LAK on r2SCAN geometries run on amorphous InGaZnO4 with a low mass density of 5.53 g cm⁻³, O atom (bonded to 1 In, 1 Ga and 1 Zn; 3.41 Å from the defect) at interstitial H (charge -1; as a hydroxyl; nearest metals Ga at 2.3 Å, Zn at 2.6 Å, In at 2.8 Å, In at 2.8 Å and Zn at 2.9 Å) (remark: such values missed their lab check; a learned potential made the glass; it may ionize in a larger cell; metals trap two of the electrons, and in HSE06 such forms are almost never as stable as charge +1; includes a lasting rearrangement of the glass) finished: ¹⁷O QCC (C_Q) = 5.60 MHz
ωB97M-V//r2SCAN+rVV10 run on α-cristobalite SiO2(101) terminated by 4.9 non-geminal single silanol groups per nm², reaction O-H* + HfBr4 → O-HfBr3* + HBr (first ligand exchange), in-plane supercell area 1.63 nm² (remark: r2SCAN+rVV10 missed its lab check on barriers; a lower path may exist) finished: barrier height referenced to the adsorbed state = 0.80 eV, relative energy of the transition state (zero = separated reactants) = -0.40 eV, reverse activation energy from an intermediate = 0.65 eV, overall activation energy, largest rise from any state to a later one, with desorption included = 0.80 eV